initially bare bixbyite-type In2O3(111) after O → 2 Cl exchange at 6.8 O sites per nm² (A = 1.78 nm² per surface cell) was studied in r2SCAN+rVV10 (remark: a rebuilt layer, which a real surface needn't reach), where its mean Bader charge before the modification, lifted surface In bonded to 5 Cl of the added atoms equals 1.91 e and its mean net Bader charge after modification, lifted surface In atoms bonded to 5 added Cl atoms equals 1.70 e.

substitutional defect Ir_W in an unsupported 2H-WS2 sheet one monolayer thick was studied in r2SCAN+rVV10 + spin-orbit coupling (remark: such values missed their lab check), where its (1+/2+) CTL above the VBM equals -0.63 eV, its (1+/2+) CTL below the CBM equals 2.34 eV, its Fermi-level position of the +2/+1 charge-state transition, with the vacuum level as zero equals -6.35 eV, its (0/1+) CTL above the VBM equals 0.31 eV, its (0/1+) CTL below the CBM equals 1.40 eV and its Fermi-level position of the +1/0 charge-state transition, with the vacuum level as zero equals -5.42 eV.

interstitial H at the (011) twin boundary in MnP-type NiSi (one solute atom per 0.66 nm²) was studied in RPBE (remark: not checked against measurements), where its lowest segregation energy relative to an interstitial site in bulk NiSi (negative = favored) equals -0.11 eV.

Within transition-state theory on optB88-vdW//r2SCAN+rVV10, chlorotrimethylsilane adsorbed on amorphous Al2O3 with 7.2×10¹⁴ OH/cm² (1.11 nm² supercell, gas pressure 10 Pa) (remark: not checked against measurements; one patch of a glass that a learned potential made; the slab has a lower form) is found to have a log10 θ_mol,eq (fractional, non-reactive) at 250 °C of -5.0.

Within RPBE//rev-vdW-DF2, cyclo[C(CHCH3)CHCHCHCH]_ads → cyclo[C(CHCH2)CHCHCHCH]_ads + H_ads at the Al/Ir-terminated IrAl(110) surface (remark: not checked against measurements) is found to have a reaction energy for separately adsorbed reactants and products of -0.15 eV.

The reaction HfCp(NMe2)3 → Hf(C5H5)(NMe2)2* + NMe2* (HfCp(NMe2)3 = (cyclopentadienyl)tris(dimethylamido)hafnium) at a full inhibitor layer of 1,2,4-triazole (bound by triazole → C2H3N3*; 3.8 per nm²) on bare ruthenium(0001) (1.57 nm² supercell, gas pressure 10 Pa) was studied in transition-state theory on optB88-vdW//r2SCAN+rVV10 (remark: not checked against measurements; a structure isn't fully relaxed; from a constrained structure, not a true saddle; the inhibitors move aside, over an unknown barrier; with estimated vibrations), where its log k (base 10, k in s⁻¹) for the surface reaction from the adsorbed state at 250 °C equals -19.2.

AlH2(N(CH3)3)(a) → AlH2(a) + N(CH3)3(a) on mixed Al/Rh-terminated RhAl (110) was studied in optB88-vdW//rev-vdW-DF2 (remark: this method puts whole depositions too far uphill), where its reaction energy for separately adsorbed reactants and products equals 0.20 eV.

Within LAK ΔSCF on r2SCAN geometries, amorphous In-Ga-Zn oxide (In:Ga:Zn = 2:2:1) (defect-free, quenched sample 1) (remark: such values missed their lab check; a learned potential made the glass) is found to have a Δ[E_B(O 1s) − E_B(In 3d)] (mean binding energies, relative to crystalline In2O3) of 0.08 eV, a shift of the average ΔBE (O 1s − Ga 2p) from its value in crystalline β-Ga2O3 of -0.27 eV and a Δ[E_B(O 1s) − E_B(Zn 2p)] (mean binding energies, relative to crystalline ZnO) of -0.15 eV.

Within r2SCAN on r2SCAN+rVV10 geometries, a freestanding (011)-oriented HfO2 thin film 8 cation layers thick, cut from the ferroelectric orthorhombic Pca2_1 phase (polar direction c, strained +1.5% along both in-plane directions, compensating ions added per 38 Å² cell: 1 OH⁻ on the positive side, 1 H⁺ on the negative side) (remark: not checked against measurements; sensitive to the arrangement of H) is found to have a vacuum level on the side the polarization points toward minus that on the opposite side of 1.58 eV.

Within r2SCAN+rVV10, Bi on Mo's site in free-standing monolayer 2H-MoS2 (remark: such values missed their lab check) is found to have a (2−/1−) CTL above the VBM of 2.27 eV, a (2−/1−) CTL below the CBM of -0.50 eV and a Fermi-level position of the -1/-2 charge-state transition, with the vacuum level as zero of -3.89 eV.

The reaction H2(g) + Cl* → H* + HCl(g) (exchange with a surface group; the two bonds swap partners) at a surface Si atom on Cl/Si(001)-(2×1) with one subsurface P atom under the active site (lateral cell area of 2.36 nm²) was studied in r2SCAN+rVV10, where its bond distance of the new H-Si bond in the product state equals 1.49 Å.

the third transition state in the aqueous cleavage of the Ge-O bond of Ge(OH)3-OSi(OH)3 (a cluster model of SiGe's oxide) by HF with H3O⁺ (3 further explicit waters, etchant at 1 mol/L, its parts already together, associative path; at this point: Ge-O breaks) was studied in ωB97M-V/SMD//B3LYP-D4, where its Wiberg bond index of the Ge–O bond to the leaving group equals 0.08, its IAO-derived charge of the germanium center equals 1.85 e and its net atomic charge of the leaving O from IAO population analysis equals -0.90 e.

Within HSE06-D3(BJ)//r2SCAN+rVV10 with a CCSD(T) cluster correction, the reaction O-H* + InCl3 → O-InCl2* + HCl (first ligand exchange) on α-cristobalite SiO2(101) with 4.9 single silanols per nm² (1.63 nm² cell) (remark: r2SCAN+rVV10 missed its lab check on barriers) is found to have a barrier height ΔE‡ referenced to the adsorbed reactant state of 0.78 eV, a barrier height measured from the separated reactants of -0.62 eV, a ΔE‡_rev (adsorbed products → TS) of 0.15 eV and an overall energy barrier including desorption (largest rise from any state to a subsequent one) of 1.01 eV.

Within transition-state theory on optB88-vdW//r2SCAN+rVV10 (no better than guessing on published processes), the initial uptake of tetraisopropoxohafnium with no inhibitor on clean W(110) vs. a-Si3N4 bearing 4.3 NH2/nm² and 4.3 NH/nm² (under 10 Pa of precursor) (remark: r2SCAN+rVV10 missed its lab check on sticking probabilities; first steps on ideal surfaces, not a film's selectivity; one patch of a glass that a learned potential made; the slab has a lower form; this approach missed its lab check on selectivity; uptake on W(110) may be too high) is found to have an orders of magnitude by which uptake on W(110) is faster than on Si3N4 at 150 °C of 0.0, an orders of magnitude by which uptake on W(110) is faster than on Si3N4 at 250 °C of 0.0 and an orders of magnitude by which uptake on W(110) is faster than on Si3N4 at 350 °C of 0.2.

Within r2SCAN+rVV10, polar o-ZrO2 with 6.25% of the cations replaced by Sm and 1.56% of the O sites left vacant as compensation (zero stress, one Zr30Sm2O63 SQS supercell, coherent switching, oxygen moving across the cation planes, Pbcm pathway) (remark: 4f levels left out) is found to have a V‡ per cation site of 33.64 Å³ and a computed bandgap energy (at the transition state) of 3.70 eV.

surface-bound Al(CH3CH(CH2)CH3)2F on Al3Ta(110) with aluminum termination was studied in detailed balance with unit sticking on r2SCAN+rVV10//rev-vdW-DF2 (remark: the same calculation in rev-vdW-DF2 missed its lab check on binding energies), where its common logarithm of the desorption rate coefficient k_des in s⁻¹ at 200 °C equals -3.3, its common logarithm of the desorption rate coefficient k_des in s⁻¹ at 300 °C equals 0.6 and its common logarithm of the desorption rate coefficient k_des in s⁻¹ at 400 °C equals 3.4.

Within harmonic transition-state theory on RPBE//rev-vdW-DF2, the reaction SiN(C(CH3)(NCH3))(CH3)* → Me-amd* + Si* on Ru/Si-terminated CsCl-type RuSi(110) (Me-amd: N,N'-dimethylacetamidinate) (remark: the barrier may be far too high, as the path may not begin at the reactant's lowest pose) is found to have a decadic logarithm of the forward rate coefficient in s⁻¹ at 200 °C of 6.2, a decadic logarithm of the forward rate coefficient in s⁻¹ at 300 °C of 7.3, a decadic logarithm of the forward rate coefficient in s⁻¹ at 400 °C of 8.1 and a log₁₀(k_−1/s⁻¹), reverse step, per site with θ = 1 for each reacting adsorbate, T = 300 °C of 10.0.

Within r2SCAN+rVV10, Si(111):H with one H on every top-layer Si atom, after uptake of 2.6 HF per nm² (A = 1.15 nm² per surface cell) (remark: a rebuilt layer, which a real surface needn't reach; this method missed its lab check on level shifts) is found to have a ΔV_vac relative to the unmodified surface, referenced to the bulk-like potential in the slab interior of 0.51 eV.

SiF2* on Mo(321) was studied in detailed balance with unit sticking on RPBE//rev-vdW-DF2 (remark: the same calculation in rev-vdW-DF2 missed its lab check on binding energies), where its common logarithm of the desorption rate coefficient k_des in s⁻¹ at 200 °C equals -7.7, its common logarithm of the desorption rate coefficient k_des in s⁻¹ at 300 °C equals -3.4 and its common logarithm of the desorption rate coefficient k_des in s⁻¹ at 400 °C equals -0.5.

Within ωB97M-V//ωB97X-D3(BJ), gaseous Cu(nacnac)(PH3) (name: (N,N'-dimethyl-2,4-pentanediiminato)(phosphine)copper) is found to have a ΔE_relax (cation, neutral geometry → cation geometry) of -0.12 eV.

Within r2SCAN + dilute-defect thermodynamics, Ru vacancy in RuAl [Pm-3m] (remark: not checked against measurements) is found to have an effective energy of formation of the defect at low temperature, stoichiometric crystal of 1.52 eV.

Ce on the W site (CeW) in 2H-WSe2 [#194] was studied in DFT-HSE06 (remark: less sure for a partly filled d or f shell; not checked against measurements), where its (1−/0) CTL above the VBM equals 0.20 eV, its (1−/0) CTL below the CBM equals 1.31 eV, its (2−/1−) CTL above the VBM equals 0.74 eV and its (2−/1−) CTL below the CBM equals 0.78 eV.

The jump of one solute Cu atom into a neighboring Rh vacancy in Rh [Fm-3m] (2.69 Å jump with fractional vector 0, 0.5, 0.5) was studied in DFT-r2SCAN (remark: not checked against measurements), where its energy barrier E_b equals 0.85 eV.

Within ωB97M-V//ωB97X-D3(BJ), the reaction In(O)H(g) → InH(g) + O(g) (remark: not checked against measurements) is found to have an energy required to break the bond at T = 0 K of 3.24 eV.

Within LDA on r2SCAN geometries, the (110) antiphase boundary in AlAs [#216] (offset in-plane from the ideal structure, biaxially tensile-strained by 2% parallel to the plane) (remark: not checked against measurements) is found to have a fault energy per unit area of 827 mJ/m².

Within ωB97M-V/SMD//B3LYP-D4 with 12 explicit outer waters, [Co(H2PO4)2(H2O)4] in aqueous solution (octahedral, quartet, ligand bound by 2 phosphoryl O, protonated at phosphoryl O ×4; ligand, in any protonation state: phosphate) is found to have a net IAO charge on the outer-sphere waters of 0.23 e.

the gas-phase ion-pair dissociation e⁻ + IrFCl3 → IrCl3⁺ + F⁻ + e⁻ was studied in B2GP-PLYP-D3(BJ)//ωB97X-D3(BJ) (remark: not checked against measurements; a ground state's spin is unsure), where its E_th (thermochemical, 0 K) equals 9.02 eV.

Within HSE06 ΔSCF, a C atom (bonded to 4 Si at 1.88 Å; 6.4 Å into the 4H-SiC from the interface at the Si face (0001) of 4H-SiC) in a stack of SiO2 on 4H-SiC(0001) and (000-1) (model 3) (remark: atoms' shifts narrowly missed their lab check; one small model of the interface) is found to have a ΔE_B(C 1s) referenced to the average line position inside the 4H-SiC layer of -0.02 eV.

V_O near the a-HfO2/a-InGaZn4O7 interface (3.7 Å deep in a-HfO2 from interface 1, bonded to 3 Hf, for E_F at the valence band edge of a-InGaZn4O7 and O2 molecules as the reservoir) was studied in HISS (remark: one site in one model; the defect moves or rebonds away from this site; not converged with the cell's size; a lower structure may be missing; not checked against measurements), where its formation energy of the +2 charge state equals -4.22 eV.

Within r2SCAN with a full core hole, an O atom (neighbours Ga at 1.83 Å (which has 4 O), Zn at 2.02 Å (4 O), In at 2.22 Å (5 O), In at 2.41 Å (6 O); 3.08 Å from the defect) at an O vacancy (charge +2; the missing O was bonded to 2 In, 1 Ga and 1 Zn; nearest metals Zn at 2.1 Å, In at 2.5 Å, In at 2.5 Å, Ga at 2.7 Å and In at 3.5 Å) in a-In–Ga–Zn–O with cation ratio In:Ga:Zn = 3:1:1 (spectral broadening 1 eV, measured ZnO peak used as the energy calibration standard) (remark: not checked against measurements; a learned potential made the glass; includes a lasting rearrangement of the glass) is found to have a maximum cross-section σ_max of the 1st of 2 O K-edge absorption peaks of 1.08 Mb and an O K-edge XAS peak cross-section (peak 2 of 2) of 0.48 Mb.

the Ti(11-24) surface [#194] (non-reconstructed, misoriented from the (0001) plane) was studied in DFT-PBEsol (remark: not checked against measurements), where its electron work function equals 3.33 eV. In experiments on Ti (hcp, P63/mmc), the work function is 4.33 eV.

an isolated neutral He–B atom pair (zero of energy at infinitely separated atoms, lowest electronic state obtained) was studied in scalar-relativistic CCSD(T) (remark: not checked against measurements), where its interaction energy ΔE_int at 0.25 Å equals 217.4 eV, its interaction energy ΔE_int at 0.3 Å equals 153.4 eV, its interaction energy ΔE_int at 0.35 Å equals 110.2 eV, its interaction energy ΔE_int at 0.4 Å equals 80.05 eV, its interaction energy ΔE_int at 0.45 Å equals 58.71 eV and its interaction energy ΔE_int at 0.5 Å equals 43.34 eV.